Hg_Ga in AlGaAg2Se4 in I-4, tetragonal (1 in every 4 substituted) was studied in PBEsol, where its ΔE_sub equals 1.67 eV.

Mg2SSe (11-20) in R3m, rhombohedral (10.1 Å thick layer) was studied in PBE, where its IP equals 6.38 eV.

Within r²SCAN, neutral Se_S in Zn4SeS3 in P-43m, cubic (periodic cell with 32 atoms) is found to have an average outward displacement of the defect's nearest neighbors of 0.087 angstrom and a maximum host-atom displacement Δr_max of 0.087 angstrom.

Ta3Ge5Si (001) in C2, monoclinic (20.1 Å thick layer) was studied in PBEsol, where its electronic density of states near the Fermi level (within about 0.2 eV) equals 0.562 states/eV per atom.

Te substituting for Br in a sheet of Sc2F3Br3 (1 in 12) was studied in r2SCAN+rVV10, where its calculated largest energy gap near the Fermi level equals 1.385 eV and its calculated HOMO-LUMO gap equals 1.086 eV.

Within PBEsol, ZnCdSSe (11-20) in P3m1, trigonal (4.1 Å thick layer) is found to have an EA of 3.69 eV.

Within PBE, neutral N_i in InSc2YN4 in I-4m2, tetragonal (periodic cell with 32 atoms) is found to have a calculated HOMO-LUMO gap of 0.000 eV.

Within AM05, tetragonal tungsten disilicide (001) in I4/mmm, tetragonal (7.8 Å thick layer) is found to have a WF of 4.39 eV. In the lab, WSi2 (I4/mmm) shows a work function of 4.7 eV (300 K).

tetragonal zirconium dioxide was studied in PBE, where its calculated band gap Eg equals 3.93 eV. Experiment gives it a band gap of 5.8 eV (tetragonal).

Within MACE-MPA-0+D3(BJ) (machine-learned potential), Na2PbO2 (sodium plumbite) in P2_12_12_1, orthorhombic is found to have a ΔEf of -1.43 eV per atom.

Within r²SCAN, TiNb2HfO8 in Cmm2, orthorhombic is found to have an electronic density of states near the Fermi level (within about 0.4 eV) of 0.378 states/eV per atom, a spin polarization ratio near the Fermi energy of 82.79 % and a highest spin magnetic moment among all atomic sites of 0.667 μ_B.

Neutral V_Sn (site 3 of 3) in SnSiGe2 in P3m1, trigonal (periodic cell with 36 atoms) was studied in PBEsol, where its calculated HOMO-LUMO gap equals 0.000 eV.

A neutral P vacancy (site 2 of 5) in In4AlP5 in Cm (30-atom cell) was studied in r²SCAN, where its average outward displacement of the defect's nearest neighbors equals -0.274 angstrom and its maximum host-atom displacement Δr_max equals 0.478 angstrom.

Within PBEsol, neutral V_Zn in chalcopyrite-type zinc germanium phosphide (periodic cell with 40 atoms) (remark: doubtful) is found to have a net spin magnetic moment per cell of 0.000 μ_B.

Within PET-OMat-S+D3(BJ) (machine-learned potential), AlGa5Sb6 in C222, orthorhombic is found to have an incompressibility of 49 GPa.

Within PBE, wurtzite zinc selenide (10-10) in P6_3mc, hexagonal (14.0 Å thick layer) is found to have an average nearest-neighbor distance ⟨dNN⟩ of 2.439 angstrom, a film thickness (nucleus to nucleus) of 12.09 angstrom and a separation of the closest pair of atoms of 2.353 angstrom.

A (110)-oriented surface of InP (indium phosphide) (8.3 Å thick layer) was studied in PBEsol, where its average nearest-neighbor distance ⟨dNN⟩ equals 2.520 angstrom, its film thickness (nucleus to nucleus) equals 6.730 angstrom and its separation of the closest pair of atoms equals 2.509 angstrom.

SiGeS2Se2 in P2_1/m, monoclinic was studied in PBE+D3(BJ), where its ρ_calc equals 4.426 g/cc, its average nearest-neighbor distance ⟨dNN⟩ equals 2.386 angstrom, its a equals 6.009 angstrom, its b equals 3.398 angstrom, its unit-cell parameter c equals 11.86 angstrom and its β angle of the conventional unit cell equals 90.15 °.

Within PBEsol, C49-titanium disilicide (001) (3.6 Å thick layer) is found to have an electronic density of states near the Fermi level (within about 0.2 eV) of 0.708 states/eV per atom.

Hg2CdMg2S5 (100) in I-4m2, tetragonal (4.1 Å thick layer) was studied in LDA (remark: doubtful: the cells may differ in a second way, such as a distortion that only some of them made, so their differences needn't come from the stated change), where its surface energy equals 0.45 J/m2.

Within r²SCAN, ZrHf2CN2 (110) in I4mm, tetragonal (6.8 Å thick layer) is found to have a WF of 2.51 eV.

Within HSEsol, B2AsSb (11-20) in P3m1, trigonal (7.1 Å thick layer) is found to have an EA of 4.01 eV.

Within LDA, W_Na in AuNa2 in I4/mcm, tetragonal (1 in every 16 substituted) is found to have an electronic density of states near the Fermi level (within about 0.4 eV) of 0.379 states/eV per atom.

Within PBE, S_N in WN (tungsten mononitride) in P6_3mc, hexagonal (1 in every 18 substituted) is found to have an a of 2.970 angstrom, a unit-cell parameter c of 6.377 angstrom, an average nearest-neighbor distance at the 4-coordinate dopant site of 2.477 angstrom and a change in cell volume per atom of 2.682 %.